V$_4$SiC$_2$S [P$\bar{6}$m2] was studied in PET-OMat-S (machine-learned potential), where its G$_H$ equals 117.6 GPa, its Young's modulus (Voigt–Reuss–Hill average) equals 291.4 GPa, its c$_{11}$ equals 321.0 GPa, its c$_{12}$ equals 86.36 GPa, its c$_{13}$ equals 140.3 GPa and its c$_{33}$ equals 301.9 GPa.
Within PET-OMat-S (machine-learned potential), CuAlTe2 [I-42d] (-2.4% biaxial strain in the (001) plane, other dimensions held) is found to have a lowest zone-centre optic mode frequency (negative when imaginary) of 44.83 cm^-1.
CaZn$_2$P [Cm] (on the lattice of CaAu2P) was studied in DFT-LDA, where its density of states within about 0.2 eV of the Fermi energy equals 0.383 states/eV per atom, its average Fermi velocity equals 5.360 10⁵ m/s, its intraband plasma frequency ω$_p$ (isotropic average) equals 4.017 eV and its product of resistivity and electron mean free path, averaged over directions equals 18.68 10⁻¹⁶ Ω m².
ZrNi2Cd3 [P6/mmm] was studied in r2SCAN meta-GGA, where its density ρ equals 8.541 g/cc, its nearest-neighbor distance averaged over all atoms equals 2.716 Å, its unit-cell parameter a equals 5.344 Å, its c equals 4.290 Å and its ⟨d⟩ from the Cd site to its 8 NNs equals 2.657 Å.
Mg$_3$InN$_3$ [P4/mmm] was studied in DFT-LDA, where its density of states within about 0.2 eV of the Fermi energy equals 0.401 states/eV per atom.
Sn$_7$S$_2$SeTe$_4$ [R3m] was studied in DFT (PBEsol) (remark: without LO-TO splitting), where its highest-frequency Γ mode without LO–TO splitting equals 204 cm^-1.
Within PET-MAD-S 1.6 (machine-learned potential), Cs₂AgGaF₆ (cesium silver gallium fluoride) [Fm3̄m, #225] is found to have a cell volume per atom of 17.0 Å3/atom.
C$_2$F$_6$S [P2$_1$/m] (at 3 GPa) was studied in r²SCAN+D3(BJ), where its lowest zone-centre optic mode frequency (negative when imaginary) equals 16.69 cm^-1.
Nb3Pd2 [I4/mmm] (-3% biaxial strain in the (001) plane) was studied in PET-OMat-S (machine-learned potential), where its cell volume per atom equals 16.3 Å3/atom.
CoPt$_3$ [Pm$\bar{3}$m] was studied in r2SCAN meta-GGA (remark: doubtful), where its density of states within about 0.2 eV of the Fermi energy equals 0.798 states/eV per atom, its average Fermi velocity equals 4.163 10⁵ m/s and its electron spin polarization in an energy window around E$_F$ equals -12.87 %.
Within r²SCAN+D3(BJ), InGaTe2 [P3m1] is found to have a lowest zone-centre optic mode frequency (negative when imaginary) of 16.36 cm^-1.
Ba$_2$SrRuO$_6$ [I4/m] (-1.5% biaxial strain in the (001) plane) was studied in r²SCAN+D3(BJ) (remark: not the ground state), where its density of states within about 0.2 eV of the Fermi energy equals 0.404 states/eV per atom, its electron spin polarization in an energy window around E$_F$ equals 99.99 % and its max. atomic spin moment m$_s$ equals 1.180 μB.
La$_3$Y$_3$Bi$_3$TeSe$_2$ [Cm] was studied in DFT (PBEsol), where its theoretical bandgap equals 0.00 eV.
Ag$_2$HgSnS$_3$Se [Cm] was studied in BEEF-vdW (remark: without LO-TO splitting), where its highest-frequency Γ mode without LO–TO splitting equals 302 cm^-1.
AuLaO$_2$ [R$\bar{3}$m] (on the lattice of AgLaO2) was studied in r2SCAN meta-GGA, where its ε(0) equals 12.6.
ScPtAs [F$\bar{4}$3m] (on the lattice of ScPtSb) was studied in r2SCAN meta-GGA, where its nearest-neighbor distance averaged over all atoms equals 2.753 Å and its ⟨d⟩ from the As site to its 4 NNs equals 2.753 Å.